Calculated properties

DFT (PBEsol) run on Rh2Pt3 [I4/mmm], (101) surface, 8.1 Å film finished: D(E) averaged from about 0.2 eV below to about 0.2 eV above E_F = 1.869 states/eV per atom
DFT (PBEsol) run on MgBi2(1 0 0) slab [No. 12], 10.2 Å film finished: D(E) averaged from about 0.2 eV below to about 0.2 eV above E_F = 0.544 states/eV per atom
DFT (r2SCAN) run on Sr2Cu2CoO2Se2 [I4/mmm] finished: D(E) averaged from about 0.4 eV below to about 0.4 eV above E_F = 0.128 states/eV per atom, spin polarization near the Fermi level = -76.80 %, largest single-site spin moment (m_max) = 2.506 Bohr magnetons
DFT (PBEsol) run on Mn3Pt(3 1 1) slab [No. 221], 4.3 Å film (remark: doubtful) finished: magnetization M = 1.15 μ_B/atom
hybrid DFT (HSE06) run on ordered Ta0.125Nb0.875As0.25P0.75 [No. 8], neutral missing Nb atom (V_{Nb}) (site 2 of 7), 32-atom cell finished: D(E) averaged from about 0.4 eV below to about 0.4 eV above E_F = 0.315 states/eV per atom
DFT (LDA) run on Mo4N3 [No. 44], O substitutional on N (O_{N}) (site 2 of 2), 16.7% O finished: D(E) averaged from about 0.4 eV below to about 0.4 eV above E_F = 0.442 states/eV per atom
optPBE-vdW run on Fe5Co2Ni [I4/mmm] finished: D(E) averaged from about 0.4 eV below to about 0.4 eV above E_F = 0.907 states/eV per atom, spin polarization near the Fermi level = -58.76 %, largest single-site spin moment (m_max) = 2.670 Bohr magnetons
DFT (PBEsol) run on WMo2Co2 [No. 107] finished: magnetization M = 0.31 μ_B/atom